DFT results

Crystal; Symmetry; Case; Functional; Remark; Result
Ir3Co; P-6m2; (11-20) surface, 4.0 Å film; optB88-vdW; -; net magnetization 0.51 μ_B/atom
Fe₅Al₃; Cmmm, #65; -; MS-PBEl; doubtful: it includes the strain energy of another functional's geometry; E_form -0.23 eV/atom
Zn₃STe₂; C222, #21; neutral tellurium-on-zinc antisite (next to 2 S and 2 Te), pure-element reservoirs, 24-atom supercell; GGA-PBEsol; -; E_form 2.00 eV
CaAg2Zn2; I4/mmm; In substituting for Ag, 1 in 10; HSE06; -; average DOS within approximately ±0.4 eV of the Fermi level 0.370 states/eV per atom